Relaxed structures from a DFT study of these cases:
- bis(diethylamino)silane adsorbed on a full inhibitor layer of aniline (bound by aniline → C6H6N* + ½ H2; 5.4 per nm²) on bare Cu(111)
- the reaction SiH2(NEt2)2 → C8H21N2Si* + H* (by C-H scission; SiH2(NEt2)2 = bis(diethylamino)silane) at a full inhibitor layer of aniline (bound by aniline → C6H6N* + ½ H2; 5.4 per nm²) on bare Cu(111)
- the reaction [C6H6N]* + SiH2(NEt2)2 → NEt2* + [C6H6N]SiH2(NEt2) (SiH2(NEt2)2 = bis(diethylamino)silane) at a full inhibitor layer of aniline (bound by aniline → C6H6N* + ½ H2; 5.4 per nm²) on bare Cu(111)
- bis(diethylamino)silane adsorbed on a full inhibitor layer of aniline (bound by aniline → C6H6N* + ½ H2; 5.4 per nm²), less one molecule per cell, on bare Cu(111)
- the reaction SiH2(NEt2)2 → C8H21N2Si* + H* (by C-H scission; SiH2(NEt2)2 = bis(diethylamino)silane) at a full inhibitor layer of aniline (bound by aniline → C6H6N* + ½ H2; 5.4 per nm²), less one molecule per cell, on bare Cu(111)
- the reaction [C6H5N]H* + SiH2(NEt2)2 → [C6H5N]SiH2(NEt2)* + HNEt2 (SiH2(NEt2)2 = bis(diethylamino)silane) at a full inhibitor layer of aniline (bound by aniline → C6H6N* + ½ H2; 5.4 per nm²), less one molecule per cell, on bare Cu(111)

They can include metastable forms and reference structures, such as a clean host or a free molecule. Learned potentials proposed many of the starting structures, and made any amorphous part.

A slab (C50Cu108H64N9Si), relaxed in r2SCAN+rVV10 with the first 54 atoms held:
232
Lattice="13.0813 0 0 -6.5407 11.3288 0 0 0 30" pbc="T T F"
Cu 2.907 0 6
Cu 7.267 0 6
Cu 11.628 0 6
Cu 0.727 1.259 6
Cu 5.087 1.259 6
Cu 9.448 1.259 6
Cu -1.454 2.518 6
Cu 2.907 2.518 6
Cu 7.267 2.518 6
Cu 0.727 3.776 6
Cu 5.087 3.776 6
Cu 9.448 3.776 6
Cu -1.454 5.035 6
Cu 2.907 5.035 6
Cu 7.267 5.035 6
Cu -3.634 6.294 6
Cu 0.727 6.294 6
Cu 5.087 6.294 6
Cu -1.454 7.553 6
Cu 2.907 7.553 6
Cu 7.267 7.553 6
Cu -3.634 8.811 6
Cu 0.727 8.811 6
Cu 5.087 8.811 6
Cu -5.814 10.07 6
Cu -1.453 10.07 6
Cu 2.907 10.07 6
Cu 1.454 0 8.056
Cu 5.814 0 8.056
Cu 10.174 0 8.056
Cu -0.727 1.259 8.056
Cu 3.634 1.259 8.056
Cu 7.994 1.259 8.056
Cu 1.454 2.518 8.056
Cu 5.814 2.518 8.056
Cu 10.174 2.518 8.056
Cu -0.727 3.776 8.056
Cu 3.634 3.776 8.056
Cu 7.994 3.776 8.056
Cu -2.907 5.035 8.056
Cu 1.454 5.035 8.056
Cu 5.814 5.035 8.056
Cu -0.727 6.294 8.056
Cu 3.634 6.294 8.056
Cu 7.994 6.294 8.056
Cu -2.907 7.553 8.056
Cu 1.454 7.553 8.056
Cu 5.814 7.553 8.056
Cu -5.087 8.811 8.056
Cu -0.727 8.811 8.056
Cu 3.634 8.811 8.056
Cu -2.907 10.07 8.056
Cu 1.454 10.07 8.056
Cu 5.814 10.07 8.056
Cu 8.714 2.516 10.049
Cu 0.028 -0.001 10.096
Cu 6.534 1.213 10.102
Cu 10.893 1.237 10.057
Cu 2.181 1.27 10.148
Cu 0.003 2.487 10.118
Cu 4.341 2.501 10.09
Cu -2.152 3.783 10.107
Cu 2.144 3.77 10.121
Cu 6.492 3.753 10.095
Cu 4.317 5.001 10.117
Cu 8.738 5.032 10.084
Cu -0.012 5.051 10.13
Cu -2.189 6.251 10.146
Cu 2.182 6.314 10.086
Cu 6.546 6.275 10.056
Cu 4.359 7.539 10.079
Cu 0.01 7.561 10.133
Cu -2.191 8.792 10.096
Cu 2.158 8.796 10.108
Cu 6.519 8.78 10.111
Cu -4.347 10.042 10.128
Cu 4.379 10.036 10.074
Cu -2.225 11.293 10.144
Cu 2.136 11.322 10.067
Cu -4.319 7.532 10.152
Cu -0.044 10.058 10.174
Cu 9.449 3.704 12.043
Cu 7.259 4.984 12.049
Cu 5.127 6.233 12.042
Cu 2.937 10.139 11.99
Cu 5.093 1.211 12.063
Cu 9.444 1.264 12.062
Cu 11.594 2.435 12.076
Cu 7.263 2.481 12.06
Cu 0.636 3.712 12.118
Cu 2.81 5.114 12.107
Cu 0.76 6.42 12.14
Cu -1.441 7.515 12.051
Cu 7.277 7.501 12.088
Cu 3.003 7.596 12.144
Cu 7.248 9.995 12.075
Cu 5.095 11.306 12.067
Cu 2.807 0.045 12.204
Cu 2.96 2.605 12.172
Cu 5.122 3.757 12.237
Cu 9.433 6.18 12.239
Cu -1.56 10.02 12.227
Cu 7.256 0.023 12.279
Cu 0.68 1.23 12.289
Cu -3.636 8.736 12.261
Cu 5.128 8.792 12.252
Cu 0.781 8.89 12.266
H -0.927 4.823 13.412
N 3.926 3.371 13.831
N 1.523 5.793 13.836
N 4.014 8.198 13.819
H 9.752 0.067 13.938
N 1.815 0.766 13.897
H 8.243 3.713 13.865
N -2.558 9.411 13.934
N 0.777 10.245 13.943
H 4.778 0.829 14.117
H 2.339 1.603 14.147
H 3.528 4.264 14.114
N 9.378 6.114 14.148
H 6.205 6.601 14.146
H 3.405 8.95 14.137
C -0.384 4.36 14.238
H -0.706 7.433 14.224
H -3.178 10.171 14.213
H 6.818 9.874 14.259
H -0.147 10 14.291
H 2.202 6.338 14.362
H -3.38 6.989 14.546
C 0.853 4.913 14.643
H 11.119 2.956 14.692
C 8.538 3.962 14.889
C 2.864 11.076 14.926
C 4.845 1.44 15.02
C 4.432 2.775 14.989
C 5.608 6.766 15.046
C 4.447 7.549 14.98
C 1.599 10.481 15.046
C 1.403 0.191 15.104
C -1.062 3.44 15.067
C 9.129 5.228 15.125
C -2.14 8.791 15.116
C -1.162 7.781 15.154
C -5.926 10.363 15.177
H 7.75 2.134 15.647
H 11.218 0.375 15.854
C 8.228 3.075 15.898
C 1.361 4.55 15.918
C 3.69 11.286 16.018
H 2.819 8.331 16.146
C 5.257 0.849 16.201
C 4.501 3.499 16.19
H 4.247 4.549 16.182
C 3.73 7.745 16.174
H -1.02 11.135 16.199
C 1.807 0.773 16.321
H 2.444 1.649 16.297
C -0.513 3.051 16.307
H 2.273 5.023 16.261
H 6.955 5.66 16.275
C 6.062 6.266 16.258
H 0.075 6.521 16.359
C -0.718 7.258 16.364
H 6.16 8.941 16.42
C -2.685 9.196 16.353
C 6.774 9.83 16.4
H -3.455 9.957 16.361
C 1.194 10.135 16.352
C 9.416 5.536 16.501
H 0.245 9.636 16.498
C 0.706 3.65 16.717
H -0.893 2.183 16.836
Cu -1.939 4.443 16.825
H -3.405 6.557 16.759
C 8.486 3.388 17.236
C 3.267 10.947 17.297
C 5.298 1.567 17.39
C 4.928 2.907 17.368
C 5.39 6.543 17.445
C 4.212 7.28 17.387
C 1.415 0.244 17.541
C 9.051 4.629 17.529
C 2.004 10.384 17.45
C -1.225 7.715 17.578
C -2.226 8.682 17.556
C -5.921 10.432 17.594
H 1.13 3.374 17.676
H 8.211 2.699 18.024
H 3.924 11.088 18.146
H 5.623 1.088 18.307
H 4.988 3.511 18.268
H 3.664 7.517 18.29
H 5.777 6.178 18.389
H 1.649 10.094 18.435
H 1.753 0.723 18.455
H -1.353 4.671 18.518
H -0.84 7.324 18.513
H -2.661 9.049 18.48
H 6.855 10.005 18.544
H 9.144 4.957 18.56
H 10.76 2.553 18.728
H 1.965 5.726 18.662
H 11.591 1.223 19.501
H 3.302 4.882 19.454
C 2.414 5.491 19.63
H 9.099 1.043 19.684
C 10.976 2.109 19.704
Si -1.274 4.723 20.041
H 1.217 3.765 20.096
H 2.744 6.427 20.084
C 9.662 1.694 20.356
N -1.336 3.074 20.483
C 1.424 4.754 20.516
H -2.39 5.62 20.461
H 0.734 7.462 20.486
H 9.05 2.572 20.578
N 0.141 5.44 20.659
H 0.806 1.514 21.132
C 0.185 6.803 21.173
H -0.841 7.179 21.198
H 9.825 1.15 21.289
H 12.469 0.506 21.427
H 1.868 4.572 21.504
C -0.058 1.375 21.784
C -0.923 2.63 21.812
H -0.362 3.447 22.272
H 11.285 2.454 22.456
H 1.845 6.604 22.566
C 0.795 6.901 22.564
H 0.3 1.145 22.788
H 0.745 7.928 22.928
H 0.258 6.259 23.265

A slab (C50Cu108H64N9Si), relaxed in r2SCAN+rVV10 with the first 54 atoms held:
232
Lattice="13.0813 0 0 -6.5407 11.3288 0 0 0 30" pbc="T T F"
Cu 2.907 0 6
Cu 7.267 0 6
Cu 11.628 0 6
Cu 0.727 1.259 6
Cu 5.087 1.259 6
Cu 9.448 1.259 6
Cu -1.454 2.518 6
Cu 2.907 2.518 6
Cu 7.267 2.518 6
Cu 0.727 3.776 6
Cu 5.087 3.776 6
Cu 9.448 3.776 6
Cu -1.454 5.035 6
Cu 2.907 5.035 6
Cu 7.267 5.035 6
Cu -3.634 6.294 6
Cu 0.727 6.294 6
Cu 5.087 6.294 6
Cu -1.454 7.553 6
Cu 2.907 7.553 6
Cu 7.267 7.553 6
Cu -3.634 8.811 6
Cu 0.727 8.811 6
Cu 5.087 8.811 6
Cu -5.814 10.07 6
Cu -1.453 10.07 6
Cu 2.907 10.07 6
Cu 1.454 0 8.056
Cu 5.814 0 8.056
Cu 10.174 0 8.056
Cu -0.727 1.259 8.056
Cu 3.634 1.259 8.056
Cu 7.994 1.259 8.056
Cu 1.454 2.518 8.056
Cu 5.814 2.518 8.056
Cu 10.174 2.518 8.056
Cu -0.727 3.776 8.056
Cu 3.634 3.776 8.056
Cu 7.994 3.776 8.056
Cu -2.907 5.035 8.056
Cu 1.454 5.035 8.056
Cu 5.814 5.035 8.056
Cu -0.727 6.294 8.056
Cu 3.634 6.294 8.056
Cu 7.994 6.294 8.056
Cu -2.907 7.553 8.056
Cu 1.454 7.553 8.056
Cu 5.814 7.553 8.056
Cu -5.087 8.811 8.056
Cu -0.727 8.811 8.056
Cu 3.634 8.811 8.056
Cu -2.907 10.07 8.056
Cu 1.454 10.07 8.056
Cu 5.814 10.07 8.056
Cu 8.717 2.515 10.044
Cu 8.688 0.016 10.078
Cu 6.536 1.218 10.1
Cu 2.17 1.286 10.142
Cu 10.889 1.253 10.113
Cu 4.343 2.504 10.083
Cu 6.498 3.745 10.103
Cu 10.909 3.718 10.127
Cu 2.169 3.783 10.126
Cu -0.001 5.042 10.1
Cu 4.318 5.007 10.134
Cu 8.735 5.009 10.104
Cu -2.223 6.265 10.104
Cu 2.186 6.321 10.127
Cu 6.55 6.28 10.082
Cu 0.019 7.54 10.13
Cu 4.364 7.547 10.081
Cu 8.719 7.543 10.149
Cu -2.187 8.782 10.069
Cu 2.175 8.802 10.073
Cu -0.032 10.045 10.123
Cu -4.351 10.056 10.108
Cu 4.392 10.051 10.077
Cu -6.522 11.327 10.104
Cu -2.225 11.304 10.117
Cu -0.027 2.474 10.172
Cu 6.539 8.751 10.168
Cu 7.242 4.972 12.043
Cu -1.444 7.482 12.044
Cu 2.918 10.169 11.976
Cu 11.638 0.016 12.091
Cu 5.096 1.222 12.056
Cu 9.432 1.262 12.14
Cu 7.281 2.452 12.092
Cu 9.452 3.721 12.145
Cu 0.683 3.756 12.094
Cu -1.485 4.977 12.092
Cu 5.111 6.261 12.052
Cu 3.025 7.671 12.137
Cu -1.535 10.024 12.135
Cu 7.27 10.026 12.078
Cu 2.858 0.071 12.183
Cu 2.962 2.625 12.174
Cu 5.13 3.746 12.226
Cu 2.837 5.178 12.194
Cu 9.434 6.218 12.248
Cu 0.671 6.273 12.242
Cu -3.613 8.784 12.153
Cu 0.797 8.783 12.16
Cu 5.152 8.83 12.235
Cu 0.677 11.282 12.232
Cu 0.736 1.239 12.282
Cu 7.272 7.457 12.288
Cu 11.618 2.48 12.43
H 8.68 2.477 13.06
N 3.999 3.326 13.813
N 1.854 6.019 13.824
N 3.895 8.618 13.776
N -2.598 9.345 13.79
N 0.575 10.026 13.762
N 1.927 0.735 13.875
H 7.39 4.26 13.903
N 8.367 6.8 13.876
H -1.612 6.78 13.966
H 3.407 9.489 13.996
H -0.327 9.587 13.951
H 3.543 4.195 14.091
H 2.263 6.923 14.061
H 7.048 9.751 14.09
H -3.018 10.21 14.126
H 5.232 0.903 14.168
H 2.411 1.58 14.173
H 0.776 3.58 14.19
H 5.169 6.271 14.249
H -4.328 7.672 14.23
H 11.315 0.783 14.389
C 11.68 1.82 14.354
H 8.436 0.885 14.584
H -0.332 1.761 14.562
C 7.659 4.67 14.881
C -1.713 7.322 14.914
C -2.228 8.623 14.941
C 1.615 0.025 15.044
C 4.393 2.715 15.015
C 1.574 5.393 15.044
C 8.158 5.969 14.987
C 4.281 8.089 15.017
C -5.63 10.146 15.031
C 1.105 10.272 15.045
C 5.01 1.464 15.083
C 1.042 4.105 15.112
C 4.913 6.852 15.141
H 9.875 2.595 15.233
H -1.853 3.701 15.342
C 8.268 0.15 15.367
C 10.956 2.644 15.426
H 0.399 8.403 15.824
H 7.074 2.86 15.86
C 7.465 3.862 15.99
H -0.988 5.648 16.028
C -1.375 6.657 16.082
H 6.705 8.483 16.138
C 0.857 9.351 16.071
H 3.512 9.764 16.11
C 4.13 3.377 16.223
H 3.64 4.339 16.194
H 2.262 7.055 16.225
C 3.997 8.802 16.19
C -2.398 9.221 16.194
C 7.231 9.425 16.192
H -2.807 10.219 16.239
C 2.037 0.509 16.295
C 5.351 0.909 16.308
H 2.573 1.446 16.344
C 0.872 3.473 16.33
C 1.868 6.048 16.25
C 8.458 6.431 16.278
H -0.727 11.265 16.341
H 10.899 0.172 16.406
H 0.471 2.476 16.366
C 5.227 6.347 16.39
H -4.213 7.424 16.4
H 12.584 0.595 16.52
H 5.719 5.392 16.459
C 8.527 0.468 16.693
N 11.261 2.201 16.823
H 8.945 1.436 16.934
C 11.606 0.789 16.964
C 7.723 4.354 17.264
C -1.539 7.277 17.317
C 4.487 2.828 17.442
C 8.224 5.645 17.392
C 4.291 8.28 17.439
C -2.061 8.561 17.362
C 1.137 9.666 17.39
C -5.398 9.903 17.418
C 5.103 1.585 17.497
C 1.21 4.11 17.517
C 1.689 5.412 17.468
C 4.914 7.046 17.55
C -4.744 11.127 17.461
H -2.471 4.513 17.577
C 1.684 10.903 17.713
H 7.531 3.739 18.133
Si 10.743 3.169 18.169
H -1.28 6.756 18.226
H 0.913 8.94 18.163
H 4.273 3.384 18.35
H 4.022 8.848 18.322
H -2.208 9.064 18.312
H 7.514 9.324 18.319
H 2.15 0.204 18.403
C 11.635 0.323 18.402
H 5.386 1.138 18.443
H 1.948 5.942 18.38
H 8.451 6.049 18.373
H 5.377 10.602 18.435
H 1.088 3.584 18.456
H 5.161 6.625 18.518
H 9.462 2.61 18.7
H 1.863 11.178 18.747
H 10.656 0.422 18.877
H 12.37 0.883 18.982
H -0.517 5.122 18.982
N -1.419 3.375 19.63
C -0.836 4.681 19.924
H -2.683 5.801 20.045
H 10.753 1.731 20.527
H 0.081 4.558 20.516
C -1.777 5.649 20.637
C 11.364 2.584 20.822
H -1.291 6.62 20.774
H 0.164 1.505 20.889
H 10.743 3.159 21.523
C -0.477 2.087 21.555
H -2.072 5.291 21.624
H 0.116 2.912 21.953
H -0.763 1.454 22.398

A slab (C50Cu108H64N9Si), relaxed in r2SCAN+rVV10 with the first 54 atoms held:
232
Lattice="13.0813 0 0 -6.5407 11.3288 0 0 0 30" pbc="T T F"
Cu 2.907 0 6
Cu 7.267 0 6
Cu 11.628 0 6
Cu 0.727 1.259 6
Cu 5.087 1.259 6
Cu 9.448 1.259 6
Cu -1.454 2.518 6
Cu 2.907 2.518 6
Cu 7.267 2.518 6
Cu 0.727 3.776 6
Cu 5.087 3.776 6
Cu 9.448 3.776 6
Cu -1.454 5.035 6
Cu 2.907 5.035 6
Cu 7.267 5.035 6
Cu -3.634 6.294 6
Cu 0.727 6.294 6
Cu 5.087 6.294 6
Cu -1.454 7.553 6
Cu 2.907 7.553 6
Cu 7.267 7.553 6
Cu -3.634 8.811 6
Cu 0.727 8.811 6
Cu 5.087 8.811 6
Cu -5.814 10.07 6
Cu -1.453 10.07 6
Cu 2.907 10.07 6
Cu 1.454 0 8.056
Cu 5.814 0 8.056
Cu 10.174 0 8.056
Cu -0.727 1.259 8.056
Cu 3.634 1.259 8.056
Cu 7.994 1.259 8.056
Cu 1.454 2.518 8.056
Cu 5.814 2.518 8.056
Cu 10.174 2.518 8.056
Cu -0.727 3.776 8.056
Cu 3.634 3.776 8.056
Cu 7.994 3.776 8.056
Cu -2.907 5.035 8.056
Cu 1.454 5.035 8.056
Cu 5.814 5.035 8.056
Cu -0.727 6.294 8.056
Cu 3.634 6.294 8.056
Cu 7.994 6.294 8.056
Cu -2.907 7.553 8.056
Cu 1.454 7.553 8.056
Cu 5.814 7.553 8.056
Cu -5.087 8.811 8.056
Cu -0.727 8.811 8.056
Cu 3.634 8.811 8.056
Cu -2.907 10.07 8.056
Cu 1.454 10.07 8.056
Cu 5.814 10.07 8.056
Cu 10.883 3.749 10.049
Cu -0.014 7.536 10.017
Cu 6.551 1.218 10.104
Cu 10.908 1.215 10.096
Cu 2.154 1.293 10.146
Cu 0.004 2.486 10.121
Cu 4.348 2.503 10.096
Cu 8.702 2.5 10.051
Cu 6.491 3.76 10.102
Cu -0.001 4.967 10.072
Cu 4.344 5 10.113
Cu 8.709 5.037 10.078
Cu -2.229 6.276 10.078
Cu 2.195 6.287 10.069
Cu 6.556 6.315 10.095
Cu 4.354 7.555 10.118
Cu -2.19 8.812 10.082
Cu 2.221 8.793 10.111
Cu -4.38 10.052 10.116
Cu -0.02 10.069 10.106
Cu -2.192 11.306 10.09
Cu 2.177 11.289 10.104
Cu 2.185 3.776 10.164
Cu -4.354 7.576 10.164
Cu 6.545 8.804 10.181
Cu 4.367 10.07 10.189
Cu -6.531 11.327 10.225
Cu -1.501 4.999 12.049
Cu 0.634 6.254 11.976
Cu -1.445 7.488 12.019
Cu 0.699 8.702 11.978
Cu 2.872 0.066 12.06
Cu 5.119 1.204 12.072
Cu 9.413 1.288 12.058
Cu 7.268 2.495 12.083
Cu 11.562 2.532 12.056
Cu 9.413 3.742 12.062
Cu 7.245 4.964 12.061
Cu 5.135 6.256 12.054
Cu 7.255 0.011 12.219
Cu 3.001 2.493 12.224
Cu 0.693 3.801 12.209
Cu 2.881 5.105 12.158
Cu 9.449 6.222 12.2
Cu 2.871 7.523 12.226
Cu 5.075 8.754 12.191
Cu -3.53 8.866 12.192
Cu -1.421 10.045 12.195
Cu 2.841 10.064 12.235
Cu 11.598 0.072 12.268
Cu 5.107 3.738 12.27
Cu 7.33 7.478 12.278
Cu -5.738 10.072 12.25
Cu 0.683 1.331 12.397
N 2.542 6.258 13.814
N 1.307 10.359 13.81
N 0.777 2.869 13.932
N 3.947 3.279 13.87
H -1.552 6.916 13.915
N 8.608 6.878 13.865
N -2.422 9.505 13.863
H 0.846 9.455 13.948
H -1.867 3.478 13.969
H 1.541 6.225 14.017
H 3.418 4.123 14.089
H 7.295 4.51 14.09
H -3.951 7.704 14.149
C 4.753 9.246 14.243
H -2.805 10.373 14.232
C 4.483 10.646 14.23
H 5.479 1.071 14.344
H 1.723 2.702 14.265
C 6.099 8.84 14.268
C 7.155 9.796 14.323
C 12.029 0.273 14.422
H 5.177 6.053 14.355
H 6.345 7.801 14.444
H 3.47 10.976 14.366
H 8.575 1.538 14.542
H 3.962 8.565 14.53
H -4.971 9.399 14.636
H 11.717 1.254 14.758
C -1.407 7.487 14.839
C -1.366 3.517 14.943
C -1.837 8.815 14.936
C -6.32 11.083 14.929
C 0.003 3.236 15.034
C 7.661 4.936 15.03
C 8.346 6.156 15.032
C 4.371 2.766 15.107
C 3.176 6.406 15.058
C 1.545 10.838 15.104
C 5.174 1.63 15.233
C 4.559 6.324 15.214
C 8.483 0.829 15.366
H -0.625 5.767 15.815
H 9.904 4.045 15.933
C -0.929 6.796 15.939
N 0.767 0.297 15.951
H 1.16 8.922 15.989
C -2.126 3.825 16.061
H 1.329 6.66 16.114
H 6.874 3.309 16.157
C 7.413 4.243 16.203
H 3.365 4.303 16.23
C 2.405 6.639 16.206
C -1.719 9.42 16.195
C 1.435 9.951 16.185
C 0.58 3.314 16.314
C 3.999 3.43 16.291
C 8.772 6.651 16.28
H -3.773 7.593 16.323
H -1.989 10.459 16.294
H 1.628 3.068 16.428
C 5.148 6.575 16.445
H -4.16 9.635 16.427
C 5.626 1.227 16.481
H 6.224 6.55 16.534
H 6.251 0.354 16.556
H 3.129 0.643 16.747
C 8.721 1.238 16.669
H 9.027 2.257 16.856
Si -4.497 10.987 16.916
H 4.615 10.44 17.092
C -0.885 7.394 17.193
C -1.54 3.891 17.318
C -1.283 8.719 17.307
C -0.174 3.646 17.427
C 7.852 4.737 17.427
C 2.992 6.853 17.44
C 4.463 3.027 17.53
C 8.535 5.949 17.452
C 1.629 10.382 17.485
C 5.301 1.926 17.635
C 4.377 6.849 17.566
C 8.53 0.37 17.737
H -0.493 0.951 18.004
H -0.546 6.829 18.054
C 4.933 10.476 18.137
H 10.882 1.222 18.237
H -2.136 4.146 18.186
H 5.845 9.889 18.233
H 7.651 4.186 18.339
H 2.359 7.039 18.302
H 7.725 8.778 18.328
H -1.241 9.228 18.264
H 1.503 9.678 18.3
H 4.177 3.596 18.409
H 0.316 3.698 18.395
H 8.89 6.362 18.39
H 4.853 7.045 18.52
C 11.721 0.589 18.555
H 5.701 1.612 18.59
N -4.722 10.739 18.598
H 4.156 9.99 18.727
H 8.683 0.717 18.75
H 2.344 1.363 19.051
C -4.841 9.363 19.095
H -3.847 8.898 19.203
H -2.152 11.256 19.362
C 2.289 0.396 19.563
N 11.983 0.772 19.989
H -0.428 1.522 20.086
C 3.654 0.066 20.158
H 10.16 1.83 20.3
H 3.004 10.724 20.343
H 1.553 0.506 20.368
C 7.485 9.237 20.41
H 6.534 9.768 20.369
H 7.305 8.181 20.626
H 3.999 0.874 20.807
C 10.819 1.099 20.805
H -2.919 10.481 20.754
H -5.026 9.648 21.246
C 3.46 11.208 21.206
H 11.184 1.585 21.715
H 4.097 10.474 21.703
H 9.199 0.167 21.89

A slab (C46Cu108H53N8Si), relaxed in r2SCAN+rVV10 with the first 54 atoms held:
216
Lattice="13.0813 0 0 -6.5407 11.3288 0 0 0 30" pbc="T T F"
Cu 2.907 0 6
Cu 7.267 0 6
Cu 11.628 0 6
Cu 0.727 1.259 6
Cu 5.087 1.259 6
Cu 9.448 1.259 6
Cu -1.454 2.518 6
Cu 2.907 2.518 6
Cu 7.267 2.518 6
Cu 0.727 3.776 6
Cu 5.087 3.776 6
Cu 9.448 3.776 6
Cu -1.454 5.035 6
Cu 2.907 5.035 6
Cu 7.267 5.035 6
Cu -3.634 6.294 6
Cu 0.727 6.294 6
Cu 5.087 6.294 6
Cu -1.454 7.553 6
Cu 2.907 7.553 6
Cu 7.267 7.553 6
Cu -3.634 8.811 6
Cu 0.727 8.811 6
Cu 5.087 8.811 6
Cu -5.814 10.07 6
Cu -1.453 10.07 6
Cu 2.907 10.07 6
Cu 1.454 0 8.056
Cu 5.814 0 8.056
Cu 10.174 0 8.056
Cu -0.727 1.259 8.056
Cu 3.634 1.259 8.056
Cu 7.994 1.259 8.056
Cu 1.454 2.518 8.056
Cu 5.814 2.518 8.056
Cu 10.174 2.518 8.056
Cu -0.727 3.776 8.056
Cu 3.634 3.776 8.056
Cu 7.994 3.776 8.056
Cu -2.907 5.035 8.056
Cu 1.454 5.035 8.056
Cu 5.814 5.035 8.056
Cu -0.727 6.294 8.056
Cu 3.634 6.294 8.056
Cu 7.994 6.294 8.056
Cu -2.907 7.553 8.056
Cu 1.454 7.553 8.056
Cu 5.814 7.553 8.056
Cu -5.087 8.811 8.056
Cu -0.727 8.811 8.056
Cu 3.634 8.811 8.056
Cu -2.907 10.07 8.056
Cu 1.454 10.07 8.056
Cu 5.814 10.07 8.056
Cu -0.013 7.531 10.021
Cu 6.552 1.22 10.109
Cu 10.908 1.227 10.084
Cu 2.17 1.294 10.125
Cu 0.008 2.499 10.128
Cu 4.341 2.509 10.111
Cu 8.699 2.506 10.052
Cu 10.884 3.748 10.058
Cu 6.486 3.76 10.107
Cu -0.003 4.967 10.079
Cu 4.343 5.006 10.116
Cu 8.707 5.036 10.086
Cu -2.229 6.272 10.089
Cu 2.192 6.287 10.069
Cu 6.55 6.309 10.095
Cu 4.353 7.565 10.132
Cu -2.18 8.808 10.071
Cu 2.218 8.8 10.114
Cu -4.374 10.046 10.105
Cu -0.01 10.07 10.102
Cu -2.18 11.306 10.079
Cu 2.179 11.297 10.104
Cu 2.174 3.778 10.199
Cu -4.354 7.566 10.156
Cu 6.545 8.794 10.19
Cu 4.36 10.072 10.185
Cu 6.545 11.296 10.156
Cu 2.898 0.06 12.033
Cu 0.634 6.249 11.98
Cu -1.447 7.478 12.034
Cu 0.688 8.704 11.982
Cu 5.12 1.211 12.075
Cu 9.421 1.3 12.054
Cu 7.265 2.497 12.09
Cu 11.585 2.538 12.075
Cu 9.416 3.742 12.071
Cu -1.506 5 12.064
Cu 7.239 4.961 12.07
Cu 5.132 6.283 12.066
Cu 7.264 0.007 12.229
Cu 11.615 0.088 12.2
Cu 0.724 1.257 12.209
Cu 2.894 5.122 12.154
Cu 9.44 6.221 12.225
Cu 2.871 7.551 12.22
Cu -3.523 8.841 12.153
Cu 5.08 8.804 12.231
Cu -5.712 10.04 12.238
Cu -1.4 10.043 12.171
Cu 2.863 10.085 12.245
Cu 2.959 2.484 12.286
Cu 5.092 3.742 12.272
Cu 0.674 3.76 12.295
Cu 7.315 7.477 12.266
N 2.52 6.326 13.784
N -2.47 9.549 13.783
N 1.432 10.388 13.811
N 3.937 3.319 13.879
N 8.543 6.94 13.852
H -1.858 4.013 14.015
H 1.529 6.165 13.971
H 1.027 9.46 13.961
H 3.427 4.177 14.086
H 7.195 4.599 14.138
H -1.47 7.004 14.11
H -4.003 7.763 14.118
H -2.897 10.426 14.083
N 0.776 3.547 14.179
C 4.685 10.995 14.24
C 12.308 0.574 14.284
C 6.19 9.092 14.342
C 4.871 9.584 14.304
H 10.241 0.068 14.426
H 5.466 1.12 14.386
H 5.141 6.373 14.379
C 7.302 9.974 14.363
H 8.536 1.621 14.503
H 1.655 3.171 14.521
H 6.368 8.045 14.54
H 12.073 1.594 14.569
H 4.042 8.953 14.607
H -4.844 9.551 14.708
C 0.492 0.024 14.792
C -1.953 8.952 14.944
C -1.462 3.96 15.035
C 8.227 6.277 15.042
C 3.104 6.518 15.043
C -1.459 7.645 14.998
C 4.346 2.815 15.125
C 7.533 5.063 15.07
C 1.63 10.905 15.1
C -0.091 3.714 15.224
C 4.484 6.557 15.232
C 8.497 0.919 15.338
C 5.152 1.684 15.268
N 1.147 0.653 15.698
H 9.704 4.284 15.898
H 1.212 6.575 16.048
H 1.267 9.003 16.034
C -2.333 4.098 16.1
C -1.993 9.674 16.141
H -2.356 10.691 16.109
H 6.748 3.468 16.244
H 3.337 4.373 16.218
H -0.733 6.063 16.227
C 2.283 6.644 16.173
C -1.056 7.093 16.205
C 1.536 10.041 16.201
C 3.964 3.495 16.298
C 7.269 4.413 16.263
C 8.618 6.83 16.275
H -3.932 7.775 16.292
C 5.599 1.291 16.523
C 5.02 6.802 16.487
H 6.223 0.416 16.608
C 8.75 1.36 16.629
C 0.357 3.626 16.563
H 6.092 6.856 16.606
H 1.404 3.415 16.744
H 9.006 2.396 16.792
Si 1.844 0.017 17.138
H -4.689 9.858 17.077
H 3.168 0.633 17.3
C -1.586 9.127 17.344
C -1.872 4.016 17.408
C 2.82 6.857 17.431
C -1.112 7.821 17.388
C 4.42 3.102 17.544
C 7.684 4.956 17.475
C 8.357 6.174 17.469
C 1.767 10.495 17.488
C -0.515 3.787 17.623
C 4.198 6.961 17.596
H 11.519 0.054 17.671
C 8.648 0.496 17.711
C 5.256 1.999 17.668
H 10.523 4.137 18.237
H -1.649 9.73 18.244
H 2.152 6.952 18.281
H -0.811 7.363 18.322
H 1.679 9.8 18.316
H 4.126 3.676 18.417
H 7.471 4.438 18.403
H 8.688 6.627 18.397
N 1.03 0.347 18.606
H 5.63 1.683 18.634
H -0.13 3.725 18.635
H 4.63 7.145 18.572
H 8.837 0.858 18.714
H 6.634 9.821 18.676
C 11.653 0.004 18.754
H 1.81 2.27 18.824
H 11.485 1.009 19.149
C 6.502 10.824 19.1
H 4.342 10.672 19.159
C 1.385 1.478 19.448
H 0.479 1.899 19.9
H 3.324 0.779 20.082
H 6.603 10.713 20.188
C 2.388 1.111 20.537
H 2.01 0.3 21.163
H 2.6 1.967 21.182
